Calculated properties

monoclinic hafnium oxide, W–Sn defect pair (W_Hf–Sn_Hf), charge +1, spin 1/2, about C1 symmetry, nucleus: W with 7 O at 1.93 to 2.21 Å, part of the defect and with the most spin; HSE06 (remark: transition-metal guests' couplings missed their lab check; much of the isotropic part may be the PAW potential's error; the PAW potential made test molecules' isotropic parts too large; the orbital term is left out, and may be large; the isotropic part lacks core polarization; in a test radical the isotropic part was over 25% off the all-electron value); A_iso(¹⁸³W) -178 MHz